Simulation summary

Formula  Symmetry  Case  Method  Remark  Result  experiment
AlInN3Sc  P21  -  RPBE  doubtful: it includes the strain energy of another functional's geometry  formation energy -0.78 eV/atom  -
trigonal GST-147  -  -2.4% biaxial strain in the (0001) plane, other dimensions held  rVV10  -  ⟨dNN⟩ 3.036 Å; shortest Sb nearest-neighbour distance 3.024 Å; maximum distance from Sb to its first-shell neighbors 3.206 Å  -
Pb3ZrTi2O9  Pm  -1.5% uniaxial strain along [010]  GGA-PBEsol  -  maximum distance from Zr to its first-shell neighbors 2.107 Å; mean strain normal to the load axis 0.888 %  -
Al2InN6Y3  P31m  -  GGA-PBEsol  -  bulk modulus 133 GPa  -
O8Sn3V2  -  two-dimensional (2D) nanosheet, +2.4% biaxial strain in its plane  r2SCAN+rVV10  -  valence band maximum below the vacuum level 5.92 eV  -
Co4GeMn2Sb  R-3m  -3% biaxial strain in the (0001) plane  DFT-LDA  -  strain perpendicular to the (0001) plane 2.795 %  -
silica (SiO2)  I41/amd  -  SCAN  -  CBM effective mass 0.42 m₀  SiO2 (amorphous): electron mass 0.5 m_e (film, tunnelling effective mass, thermally grown thin oxide, Fowler-Nordheim tunnelling)
magnesium selenate (MgSeO4)  Cmcm  -  GGA-PBE  -  V/N 12.8 Å3/atom  -
Bi6NaY  P4/mmm  +1.5% uniaxial strain along [001]  DFT-LDA  -  electronic DOS in a window of about ±0.2 eV centered on the Fermi energy 0.473 states/eV per atom; strain-induced change in total energy 0.410 meV atom⁻¹; uniaxial normal stress (compression negative) 0.426 GPa  -
Al3CdGaO8Zn  R3m  -  PBE0+D3(BJ)-ATM  -  calculated direct gap Eg,dir 5.380 eV  -
bütschliite C2CaK2O6  -  +4.5% uniaxial strain along [1-100], other dimensions held  GGA-PBEsol  -  static k value 8.7  -
BaSe2SnTe  R3m  -  rVV10  -  calculated band-gap energy 0.00 eV  -
HfPtSi  F-43m  +3% uniaxial strain along [001], other dimensions held  GW (G0W0 from PBE)  -  calculated direct gap Eg,dir 2.048 eV  -
GeRu4Si3  R3  +3.6% biaxial strain in the (11-20) plane, other dimensions held  GGA-PBEsol  -  ⟨dNN⟩ 2.412 Å; shortest Si nearest-neighbour distance 2.394 Å; maximum distance from Si to its first-shell neighbors 3.087 Å  -
Y2Al3BN6  Cm  -  PET-MAD-S 1.6 (machine-learned potential)  -  formation energy -1.30 eV/atom  -
Cd3Nb2P4  P-43m  -  MACE-MPA-0 (machine-learned potential)  without LO-TO splitting  highest optical phonon frequency at Γ 280 1/cm  -